At the HSE06 level, a pair made of Al replacing Hf and F replacing O in monoclinic hafnium dioxide (P2$_{1}$/c) (charge +1, spin 1/2, on the O site with 3 Hf at a mean 2.08 Å, about C1 symmetry, nucleus: O with 3 Hf at 2.12 to 2.21 Å and 1 O at 2.40 Å, with the most spin) (remark: a lower, rearranged state exists) shows a ¹⁷O principal hyperfine coupling constant (smallest in magnitude) of 56.8 MHz, an intermediate-magnitude principal value of the ¹⁷O hyperfine tensor of 57.6 MHz, a ¹⁷O HFC principal value A$_{ii}$ (greatest in magnitude) of -278 MHz and a core contribution to the ¹⁷O Fermi contact term of 95.6 MHz. At the r2SCAN+rVV10 level, wurtzite-structure AlN containing 12.5 at.% magnesium and 4.17 at.% molybdenum relative to total cations (cell and ions relaxed to zero stress, single Al$_{40}$Mg$_{6}$Mo$_{2}$N$_{48}$ SQS cell) (remark: not checked against measurements) shows an a lattice parameter of 3.157 Å and a unit-cell edge c of 4.992 Å. At the harmonic transition-state theory on RPBE//rev-vdW-DF2 level, I atom transfer from adsorbed SiFI3 to the Si-terminated NiSi2(111) surface, leaving SiFI2* (remark: the saddle is mainly another motion than the bond's breaking) shows a log10 k$_{b}$ (s⁻¹ per site, unit coverages) at 300 °C of -0.5 and a log10 of the reactive sticking coefficient at 300 °C of -11.5. According to LAK on r2SCAN geometries, an In atom (bonded to 5 O and 1 H; to 6 O without the defect; 1.81 Å from the defect) at an O vacancy holding one H (charge -1; as H on metal; the missing O was bonded to 2 In, 1 Ga and 1 Zn; nearest metals Ga at 1.9 Å, Zn at 1.9 Å, In at 2.1 Å, In at 2.3 Å and In at 3.7 Å) in amorphous In-Ga-Zn-O (In:Ga:Zn = 3:1:2) (remark: such values missed their lab check, which had only other elements; a learned potential made the glass; metals trap two of the electrons, and in HSE06 such forms are almost never as stable as charge +1) has a ¹¹⁵In quadrupole coupling C_Q (eQV_zz/h) of -201 MHz. According to r2SCAN+rVV10, a 5-layer stack of BN in Ab Ca Ab Ba Ac stacking (sites labeled bottom to top, uppercase for anions and lowercase for cations) (remark: not checked against measurements) has a VBM relative to the vacuum level above (at 0.95 of the way from Γ to K) of -5.894 eV, a layer 1 contribution to the VBM (layers counted from the bottom) of 14 %, a layer 2 contribution to the VBM (layers counted from the bottom) of 78 %, a layer 3 contribution to the VBM (layers counted from the bottom) of 7 %, a layer 4 contribution to the VBM (layers counted from the bottom) of 1 % and a layer 5 contribution to the VBM (layers counted from the bottom) of 0.00 %. According to PBE0-D3(BJ)/SMD//B3LYP-D4, HO$_{2}$⁻-mediated Ge–H bond oxidation of the SiGe model cluster Ge(GeH$_{3}$)$_{2}$(SiH$_{3}$)–H in aqueous solution (concerted oxidation with 3 additional explicit waters, etchant concentration 1 mol L⁻¹) (remark: this method missed its lab check) has a free energy of the pre-reaction complex with respect to the isolated reactants at 25 °C of 13.8 kJ mol⁻¹, a transition-state free energy relative to infinitely separated reactants at 25 °C (Ge–O and H–O bonds form as Ge–H and O–O bonds break) of 101.7 kJ mol⁻¹ and a ΔG$_{PC}$ relative to isolated reactants (T = 25 °C) of -330.8 kJ mol⁻¹. At the r2SCAN ΔSCF on r2SCAN+rVV10 geometries level, a Cl atom (in Cl2MoO2; bonded to Mo, and to Ga of the surface) of reacted MoO2Cl2 (split into ClMoO2 (on Ga and N) and Cl (on Ga)) on bare GaN(10-10) (coverage 1.01 per nm²) (remark: not checked against measurements; other products may be lower) shows a ΔBE(Cl 2p3/2) vs. Cl bonded to Mo in MoO$_{2}$Cl$_{2}$(g) of -2.64 eV, a ΔBE_initial(Cl 2p3/2) vs. Cl bonded to Mo in MoO$_{2}$Cl$_{2}$(g) of -1.20 eV and a final-state effect on the Cl 2p3/2 core-electron binding energy shift from Cl bonded to Mo in gaseous MoO$_{2}$Cl$_{2}$ of -1.44 eV. According to RPBE//rev-vdW-DF2, the reaction Rh(Me-amd)(CO)* → Rh(CO)* + Me-amd* on Si-terminated MnP-type RhSi(011) (axes b < a < c) (Me-amd: N,N'-dimethylacetamidinate) (remark: this method puts whole depositions too far uphill) has a reaction energy relative to isolated adsorbed species, without coadsorbate interactions of -0.26 eV. According to rev-vdW-DF2, an adsorbed F atom on the W(110) surface (F at its most stable site, 1.8 atoms/nm²) (remark: this method missed its lab check on pure metals) has an adsorption energy (F taken from gaseous HF minus ½ H2, negative if exothermic) of -1.23 eV. According to ωB97M-V//ωB97X-D3(BJ), the dissociation of gas-phase PbCl$_{2}$⁺ into PbCl⁺ and Cl (remark: not checked against measurements) has a ΔE$_{diss}$(0 K) of 0.81 eV. At the r2SCAN-D4//ωB97X-D3(BJ) level, the gas-phase ligand exchange Ir(EtCp)(chd) + AlCl3 → Ir(chd)Cl + Al(EtCp)Cl2 (chd: 1,3-cyclohexadiene) (remark: not checked against measurements) shows a reaction enthalpy ΔH$_{r}$ (298 K) of 136.4 kJ mol⁻¹. At the ωB97M-V without VV10//ωB97X-D3(BJ) level, gaseous Zr(SiMe3)Cl3 (name: trichloro(trimethylsilyl)zirconium) (remark: not checked against measurements) shows an isotropic static electronic polarizability of 22.9 Å³. According to ωB97M-V//ωB97X-D3(BJ), the gas-phase dissociation GaCl2(OiPr)⁺ → GaCl(OiPr) + Cl⁺ (remark: not checked against measurements; the ion is at best metastable) has a ΔE$_{diss}$(0 K) of 7.56 eV. At the r2SCAN level, Ni migration by the vacancy mechanism in WSi2 (I4/mmm) (on Si's site, paired with a vacancy of Si, rich limits set by the pure elements or spontaneous vacancies, ignoring other compounds) (remark: this method missed its lab check; may not be converged with the cell's size; a lower, disordered structure isn't counted; diffusion in real samples may be far faster) shows a diffusion activation energy at the equilibrium vacancy concentration under W-rich conditions of 2.47 eV and a diffusion activation energy at the equilibrium vacancy concentration under Si-rich conditions of 2.94 eV. At the rev-vdW-DF2 level, CHC overlayer on RhAl(110) with both Al and Rh exposed (supercell area of 1.01 nm²) shows a work function at a coverage of 1.0 per nm² of 4.88 eV, an average Bader charge per adsorbate at a coverage of 1.0 nm⁻² of -1.20 e, a work function at a coverage of 2.0 per nm² of 4.69 eV, an average Bader charge per adsorbate at a coverage of 2.0 nm⁻² of -1.15 e, a work function at a coverage of 4.0 per nm² of 4.42 eV and an average Bader charge per adsorbate at a coverage of 4.0 nm⁻² of -1.13 e. At the r2SCAN level, W replacing Ta in B-tantalum(V) oxide shows a distance between W and its nearest neighbor O in the -3 charge state of 1.97 Å and an off-center displacement of W (charge state -3) of 0.29 Å. At the PBE0-D3(BJ)//ωB97X-D3(BJ) level, the gas-phase dissociation SbH2(SiH3) → SbH(SiH3) + H (remark: not checked against measurements) shows a D_0 of 2.69 eV. At the r2SCAN level, CsCl-type RuAl(110) with 12.7 Cl/nm² at its interface with another CsCl-type RuAl(110) (bottom-up layer sequence, 0° between close-packed rows) (remark: this method missed its lab check; an idealized interface; a small or negative work is unsure; it has moments that may be an artifact) shows a work of separation W$_{sep}$ at the weakest plane of 0.04 J m⁻². At the r2SCAN+rVV10 level, the reaction In* + 3 F* + Hhfac(g) → In vacancy + InF2(hfac)(g) + HF(g) at a top In atom (originally bonded to 3 O and 3 F) on fluorinated (111) facet of bixbyite In$_{2}$O$_{3}$ carrying 3.4 F per square nanometre (1.78 nm² supercell) (remark: this method missed its lab check on which materials etch) shows an overall reaction energy, normalised to the number of atoms removed of 5.84 eV. According to r2SCAN, a Zn atom (bonded to 4 O; 2.57 Å from the defect) at interstitial H (charge +1; as a hydroxyl; nearest metals Zn at 2.6 Å, Zn at 2.6 Å, In at 2.8 Å, In at 2.9 Å and Ga at 3.2 Å) in reduced-density amorphous InGaZnO$_{4}$ (ρ = 5.24 g cm⁻³) (remark: not checked against measurements; a learned potential made the glass; without the cell's charged background, about 0.2 eV higher per unit of positive charge; with the core hole its sign may differ) has an initial-state Zn 1s core-level shift (CLS) from the mean Zn binding energy in the defect-free film of 0.14 eV and a Zn 1s binding energy shift without final-state effects, relative to the same atom in the absence of the defect of 0.21 eV. According to r2SCAN+rVV10//rev-vdW-DF2, the SiH$_{2}$F* ⟶ SiHF* + H* dissociation on the mixed Ru/Si-terminated (110) facet of RuSi (CsCl type) (remark: not checked against measurements) has a reaction energy relative to isolated adsorbed species, without coadsorbate interactions of 0.31 eV. According to r2SCAN-D4//ωB97X-D3(BJ), the gas-phase dissociative ionization e⁻ + RuCp(allyl)(CO) → Ru(allyl)(CO)⁺ + Cp + 2 e⁻ (remark: not checked against measurements) has a thermodynamic threshold (T = 0 K) of 11.17 eV. At the PBEsol on r2SCAN geometries level, Ag diffusion by exchange with a vacancy in molybdenum (Mo) (Im-3m) (occupying the Mo lattice site, associated with a missing Mo atom) (remark: the same calculation in r2SCAN missed its lab check on differences between solutes) shows an activation energy of diffusion with equilibrium vacancies of 3.73 eV and an extrinsic diffusion activation energy (fixed vacancy concentration) of 0.75 eV. According to HSE06, an N vacancy near the interface of Si$_{3}$N$_{4}$ on polar Al$_{0.25}$Ga$_{0.75}$N surfaces (Al$_{0.25}$Ga$_{0.75}$N(000-1)/a-Si$_{3}$N$_{4}$, N face, interface 2, 5.3 Å into a-Si$_{3}$N$_{4}$, site coordinated by 3 Si) (remark: one site in one model; shallow levels aren't counted; includes a wider rearrangement of the stack) has a most stable defect charge state with the Fermi energy at the valence-band maximum of Al$_{0.25}$Ga$_{0.75}$N of 3 e and a thermodynamically stable charge state at E$_{F}$ = E$_{CBM}$ in Al$_{0.25}$Ga$_{0.75}$N of -1 e.